Simulation summary

Task: estimate the DFT (PBEsol) result for the band of the rock of CH3 bonded to N (mixed with the antisymmetric N-C stretch of CH3 bonded to N; the 4th highest in wavenumber of 4 such; one mode per cell) at the reacting site after the step O-H* + SiMe2(NMe2)2 → O-SiMe2(NMe2)* + HNMe2 on low-cristobalite SiO2(101) (single-silanol coverage: 4.9 nm⁻²) (in-plane cell area of 1.6 nm²) (remark: not checked against measurements; the product may have lower forms).
Answer: integrated IR absorption intensity per cell, polarised along the surface normal 1.3 km/mol

Q: What does r2SCAN+rVV10 give for the band of the Ga-C stretch of CH3 bonded to Ga (one mode per cell) at the reacting site after the step O-GaMe2* + H2O → O-GaMe(OH)* + CH4 (earlier: GaMe3 binds at O-H and loses Me as CH4) on amorphous InGaZnO4 with 6.9 OH per nm² (1.2 nm² cell) (remark: not checked against measurements; one small patch, and a learned potential made the glass; the product may have lower forms)?
A: The integrated IR absorption intensity per cell, polarised along the surface normal is 20 km/mol.

Task: estimate the DFT (PBEsol) result for the band of the symmetric C-H stretch of CH3 bonded to N (one mode per cell) at the reacting site after the step SiMe3(NMe2) → SiMe3* + NMe2* on bare Mo(110) surface (in-plane cell area of 1.1 nm²) (remark: not checked against measurements; the product may have lower forms).
Answer: integrated IR absorption intensity per cell, polarised along the surface normal 1.5 km/mol

Task: estimate the DFT (PBEsol) result for the band of the antisymmetric deformation of CH3 bonded to Si (6 modes per cell) at the reacting site after the step SiMe3Cl → SiMe3* + Cl* on clean Si(100)-p(2×2) with buckled dimers (in-plane cell area of 1.2 nm²) (remark: not checked against measurements; the product may have lower forms).
Answer: integrated IR absorption intensity per cell, polarised along the surface normal 4.5 km/mol

Q: What does r2SCAN+rVV10 give for the band of the antisymmetric C-H stretch of CH3 bonded to Si (2 modes per cell) at the reacting site after the step SiH3CH3(g) → SiH2CH3* + H* (at the two atoms of one dimer (bare Si and bare Si)) on clean Si0.5Ge0.5(001)-2×1 (2.5 nm² cell) (remark: not checked against measurements; the product may have lower forms)?
A: The integrated IR absorption intensity per cell, polarised along the surface normal is 3.4 km/mol.

Q: What does DFT (PBEsol) give for the band of the Si-N stretch of NH2 bonded to Hf and Si (4 modes per cell) at the reacting site after the step N-HfCl3* + NH3 → N-HfCl2(NH2)* + HCl (earlier: HfCl4 binds at N-H and loses Cl as HCl) on (0001) face of beta-Si3N4 carrying 6.0 NH2 sites and 6.0 NH sites per nm² (in-plane cell area of 1.5 nm²) (remark: not checked against measurements; the product may have lower forms; less sure, as it couples to atoms that were held; rough, from few k-points)?
A: The infrared intensity per cell, sum of the two in-plane polarizations is 680 km/mol.

Task: estimate the rev-vdW-DF2 result for the band of the wag of NH2 bonded to Ga (one mode per cell) at the reacting site after the step N-H* + SiMe3(NMe2) → N-SiMe3* + HNMe2 on GaN(10-10), with one NH2 on each top Ga and one H on each top N (1.0 nm² cell) (remark: not checked against measurements; the product may have lower forms).
Answer: integrated IR absorption intensity per cell, polarised along the surface normal 0.2 km/mol

Q: What does DFT (PBEsol) give for the band of the antisymmetric Co-O stretch of O bonded to three Co and Mo (one mode per cell) at the reacting site after the step MoOCl4 → MoOCl3* + Cl* on bare Co(0001) surface (in-plane cell area of 0.8 nm²) (remark: not checked against measurements; the product may have lower forms)?
A: The integrated IR absorption intensity per cell, polarised along the surface normal is 0.0 km/mol.

Task: estimate the DFT (PBEsol) result for the band of the skeletal bend at N bonded to two C, Ge and Hf (mixed with the skeletal bend at Ge bonded to three Ge and N; rock of CH3 bonded to C; the highest in wavenumber of 3 such; one mode per cell) at the reacting site after the step Hf(NEtMe)4 → Hf(NEtMe)3* + NEtMe* on clean Ge(100)-p(2×2) with buckled dimers (in-plane cell area of 1.3 nm²) (remark: not checked against measurements; another conformer than in r2SCAN+rVV10; the product may have lower forms; rough, from few k-points).
Answer: infrared intensity per cell, sum of the two in-plane polarizations 120 km/mol

Q: What does r2SCAN+rVV10 give for the band of the scissor of CH2 bonded to C and Ir (mixed with the C-C stretch of CH2 bonded to C and Ir; one mode per cell) at the reacting site after the step Pt(MeCp)Me3 → C9H15Pt* + H* (Pt(MeCp)Me3 dissociates at a C-H bond of the ring's methyl) on bare Ir(111) (1.0 nm² cell) (remark: not checked against measurements; the product may have lower forms)?
A: The integrated IR absorption intensity per cell, polarised along the surface normal is 0.1 km/mol.

Q: What does rev-vdW-DF2 give for the band of the bend of OH bonded to two Hf (the 3rd highest in wavenumber of 4 such; one mode per cell) at the reacting site after the step O-H* + SiCl4 → O-SiCl3* + HCl on HfO2(-111) (monoclinic, hydroxylated, terminal OH 2.3/nm², bridging OH 2.3/nm²) (in-plane cell area of 1.3 nm²) (remark: not checked against measurements; the product may have lower forms; less sure, as it couples to atoms that were held)?
A: The integrated IR absorption intensity per cell, polarised along the surface normal is 8.9 km/mol.

Task: estimate the r2SCAN+rVV10 result for the band of the antisymmetric deformation of CH3 bonded to C (2 modes per cell) at the reacting site before the step Et* + H* → C2H6 (earlier: C2H6 dissociates at a bond to H) on bare Ru(0001) surface (in-plane cell area of 1.0 nm²) (remark: not checked against measurements).
Answer: integrated IR absorption intensity per cell, polarised along the surface normal 0.6 km/mol